DFT results

compound	symmetry	functional	theoretical energy gap [eV]
BaCaF8	P2/m	HSE06	3.41